Computed values

## orthorhombic K$_4$Ag$_2$Au$_2$SeS$_3$ (Imm2)
PBEsol results
ΔH$_f$: -0.7 eV atom⁻¹